Simulation summary

CrTiN2 [R-3m] was studied in r2SCAN, where its shortest Cr–N bond length equals 2.08 Å and its shortest Ti–N bond length equals 2.11 Å. monoclinic Sr2BiZrO6 [P21/c, #14] was studied in r2SCAN, where its shortest Zr–O bond length equals 2.10 Å, its shortest Bi–O bond length equals 2.23 Å and its shortest Sr–O bond length equals 2.50 Å. D03 Cu3Al was studied in r2SCAN, where its shortest Cu–Al bond length equals 2.50 Å and its Cu–Cu nearest-neighbor distance equals 2.50 Å. Within r²SCAN+rVV10, tetragonal Ba2RhPt3Bi4 [P-4m2, #115] is found to have a shortest Pt–Bi bond length of 2.76 Å, a shortest Rh–Bi bond length of 2.76 Å and a shortest Ba–Rh bond length of 3.58 Å.